DFT results

Compound, Symmetry, System, Functional, Remark, Result
Nb2Cu, No. 129, -, PBEsol+DMFT, -, maximum long-time d-shell magnetic moment in the paramagnetic phase 0.136 μB; maximum equal-time d-shell moment 1.772 μB; quasiparticle mass enhancement 1.108
CrB, Cmcm, -, PBEsol+DMFT, -, maximum long-time d-shell magnetic moment in the paramagnetic phase 0.222 μB; maximum equal-time d-shell moment 1.872 μB; quasiparticle mass enhancement 1.255
wolframite-type nickel tungsten oxide, -, (100) plane strained biaxially by -3%, PBEsol+DMFT, not the ground state, maximum long-time d-shell magnetic moment in the paramagnetic phase 1.839 μB; maximum equal-time d-shell moment 1.888 μB
PtPdNi2Si2, No. 99, -, PBEsol+DMFT, -, maximum long-time d-shell magnetic moment in the paramagnetic phase 0.025 μB; maximum equal-time d-shell moment 0.951 μB; quasiparticle mass enhancement 1.085